formula & symmetry & case & method & surface energy per unit area [J m⁻²] \\
\hline
yttrium zirconium oxide Y2ZrO5 & No. 15 & (310) slab & r²SCAN & 0.90 \\
BrF3 & Cmc21 & (130) surface & r2SCAN+rVV10 & 0.19 \\
LuPdGa2 & Cmcm & (010) surface & r2SCAN+rVV10 & 1.55 \\
Fe-Co compound Fe5Co & No. 65 & (041) slab & r²SCAN & 2.78 \\
LiIr3 & Imm2 & (031) surface & r²SCAN & 2.49 \\
CuMgInTe3 & C2221 & (310) surface & r²SCAN & 0.36 \\
strontium copper neptunium sulfide Sr2Cu2NpS5 & No. 12 & (10-1) slab & r²SCAN & 0.40 \\
Ti2ZnN MAX phase & - & (20-21) slab & r²SCAN & 1.93 \\
MgAl10O16 & R3m & (0001) surface & r²SCAN & 1.29 \\
LiGaS2 & Pna21 & (010) surface & r²SCAN & 0.53 \\
Co-Pt compound CoPt8 & No. 139 & (211) slab & r²SCAN & 2.02 \\
Ba4Cu3Mn2O4S4 & No. 72 & (013) slab & r²SCAN & 0.71 \\